First-principles data

Crystal  Space group  Theory  Result
BiGaO2S  P4mm  SevenNet-l3i5+D3(BJ) (machine-learned potential)  elastic tensor component C44 25.31 GPa; Poisson's ratio (Voigt–Reuss–Hill average) 0.324; longitudinal acoustic velocity (polycrystalline average) 4.458 km s⁻¹; transverse sound velocity vt of the polycrystalline aggregate 2.277 km s⁻¹; θD^el 301.4 K
ScY₃Ag₂  P4/mmm  MACE-MPA-0 (machine-learned potential)  elastic tensor component C44 35.64 GPa; Poisson's ratio (Voigt–Reuss–Hill average) 0.296; longitudinal acoustic velocity (polycrystalline average) 3.964 km s⁻¹; transverse sound velocity vt of the polycrystalline aggregate 2.135 km s⁻¹; θD^el 240.1 K
SrNbNiAs₂  I4̄m2  PET-OMat-S (machine-learned potential)  elastic tensor component C44 23.27 GPa; Poisson's ratio (Voigt–Reuss–Hill average) 0.344; longitudinal acoustic velocity (polycrystalline average) 4.002 km s⁻¹; transverse sound velocity vt of the polycrystalline aggregate 1.950 km s⁻¹; θD^el 236.2 K
CdHgBe₄S₆  P3m1  PET-OMat-S (machine-learned potential)  elastic tensor component C44 11.42 GPa; Poisson's ratio (Voigt–Reuss–Hill average) 0.346; longitudinal acoustic velocity (polycrystalline average) 4.967 km s⁻¹; transverse sound velocity vt of the polycrystalline aggregate 2.409 km s⁻¹; θD^el 307.4 K
ZrCuIn  F4̄3m  DFT-PBEsol  elastic tensor component C44 54.52 GPa; Poisson's ratio (Voigt–Reuss–Hill average) 0.272; longitudinal acoustic velocity (polycrystalline average) 4.991 km s⁻¹; transverse sound velocity vt of the polycrystalline aggregate 2.794 km s⁻¹; θD^el 344.5 K
Al₇As₂Sb₅  R3m  PET-OMAD-S+D3(BJ) (machine-learned potential)  elastic tensor component C44 25.74 GPa; Poisson's ratio (Voigt–Reuss–Hill average) 0.286; empirical-model Hv 4.415 GPa; longitudinal acoustic velocity (polycrystalline average) 4.788 km s⁻¹; transverse sound velocity vt of the polycrystalline aggregate 2.622 km s⁻¹; θD^el 292.2 K
ScFBrI  R3m  SevenNet-l3i5+D3(BJ) (machine-learned potential)  elastic tensor component C44 3.46 GPa; Poisson's ratio (Voigt–Reuss–Hill average) 0.396
Cu₂CdPbS₄  I4̄2m  PET-MAD-S 1.6 (machine-learned potential)  elastic tensor component C44 30.50 GPa; Poisson's ratio (Voigt–Reuss–Hill average) 0.353; longitudinal acoustic velocity (polycrystalline average) 4.221 km s⁻¹; transverse sound velocity vt of the polycrystalline aggregate 2.012 km s⁻¹; θD^el 240.2 K
In₂GaAlSb₄  I4̄2m  PET-MAD-S 1.6 (machine-learned potential)  elastic tensor component C44 30.73 GPa; Poisson's ratio (Voigt–Reuss–Hill average) 0.280; empirical-model Hv 3.501 GPa; longitudinal acoustic velocity (polycrystalline average) 3.795 km s⁻¹; transverse sound velocity vt of the polycrystalline aggregate 2.097 km s⁻¹; θD^el 219.1 K
YTaN₂  P6₃/mmc  PET-OMat-S (machine-learned potential)  elastic tensor component C44 165.6 GPa; Poisson's ratio (Voigt–Reuss–Hill average) 0.224; longitudinal acoustic velocity (polycrystalline average) 6.644 km s⁻¹; transverse sound velocity vt of the polycrystalline aggregate 3.962 km s⁻¹; θD^el 567.7 K
SrPtZn  P6̄m2  PET-OMAD-S (machine-learned potential)  elastic tensor component C44 22.97 GPa; Poisson's ratio (Voigt–Reuss–Hill average) 0.342; longitudinal acoustic velocity (polycrystalline average) 3.374 km s⁻¹; transverse sound velocity vt of the polycrystalline aggregate 1.652 km s⁻¹; θD^el 194.6 K
Na₄OBrI  I4mm  MACE-MPA-0 (machine-learned potential)  elastic tensor component C44 6.66 GPa; Poisson's ratio (Voigt–Reuss–Hill average) 0.249; longitudinal acoustic velocity (polycrystalline average) 3.209 km s⁻¹; transverse sound velocity vt of the polycrystalline aggregate 1.856 km s⁻¹; θD^el 211.9 K
CsReCl₆  R3̄  PET-OMat-S (machine-learned potential)  elastic tensor component C44 2.50 GPa; Poisson's ratio (Voigt–Reuss–Hill average) 0.319; longitudinal acoustic velocity (polycrystalline average) 1.672 km s⁻¹; transverse sound velocity vt of the polycrystalline aggregate 0.863 km s⁻¹; θD^el 90.76 K
Ca₂PtAu₃  R3̄m  PET-OMat-S (machine-learned potential)  elastic tensor component C44 36.68 GPa; Poisson's ratio (Voigt–Reuss–Hill average) 0.373; longitudinal acoustic velocity (polycrystalline average) 3.313 km s⁻¹; transverse sound velocity vt of the polycrystalline aggregate 1.491 km s⁻¹; θD^el 181.8 K
FeCo₃Mn₄  Im3̄m  DFT-PBEsol  elastic tensor component C44 155.2 GPa; maximum local spin moment 2.509 μB; Poisson's ratio (Voigt–Reuss–Hill average) 0.294; longitudinal acoustic velocity (polycrystalline average) 6.651 km s⁻¹; transverse sound velocity vt of the polycrystalline aggregate 3.595 km s⁻¹; θD^el 537.5 K
potassium antimonide  P6₃/mmc  PET-OMAD-S (machine-learned potential)  elastic tensor component C44 4.50 GPa; Poisson's ratio (Voigt–Reuss–Hill average) 0.277; longitudinal acoustic velocity (polycrystalline average) 2.966 km s⁻¹; transverse sound velocity vt of the polycrystalline aggregate 1.647 km s⁻¹; θD^el 157.5 K